When Ag$_2$GaInTe$_4$ in I$\bar{4}$, #82 is calculated with Boltzmann equation in r2SCAN, the share of the lattice thermal conductivity that is tunnelling between modes at 300 K by the Boltzmann equation in r2SCAN is 4.49 %, the ratio of the best direction's lattice thermal conductivity to the worst's at 300 K by the Boltzmann equation in r2SCAN is 1.03, the lattice thermal conductivity in its worst direction at 300 K by the Boltzmann equation in r2SCAN is 1.67 W/(m K), the mean width of the phonons, as a share of their frequency, at 300 K by the Boltzmann equation in r2SCAN is 3.99 % and the mean lattice thermal conductivity in r2SCAN at 300 K is 1.7 W/(m K). When Cd$_4$S$_3$Se in Pmn2$_1$, #31 is calculated with Boltzmann equation in r2SCAN+rVV10, the share of the lattice thermal conductivity that is tunnelling between modes at 300 K by the Boltzmann equation in r2SCAN is 2.54 %, the ratio of the best direction's lattice thermal conductivity to the worst's at 300 K by the Boltzmann equation in r2SCAN is 1.06, the lattice thermal conductivity in its worst direction at 300 K by the Boltzmann equation in r2SCAN is 5.62 W/(m K), the mean width of the phonons, as a share of their frequency, at 300 K by the Boltzmann equation in r2SCAN is 1.60 % and the mean lattice thermal conductivity in r2SCAN with dispersion forces at 300 K is 5.8 W/(m K).